First-principles data

Crystal & System & Method & ⁶⁹Ga quadrupole coupling constant [MHz] & Spin density integrated over the atom's Voronoi cell [electrons] \\
\hline
monoclinic gallium oxide & complex of Hf substituting for Ga and Ca substituting for Ga ($\mathrm{Hf_{Ga}}$–$\mathrm{Ca_{Ga}}$), charge +1, spin 1/2, on the Ga site with 6 O at a mean 2.00 Å and the Ga site with 6 O at a mean 2.00 Å, about C1 symmetry, nucleus: Ga with 6 O at 1.94 to 2.08 Å, 4.35 Å from the atom with the most spin & r2SCAN on HSE06 geometries & 11.7 & 0.000 \\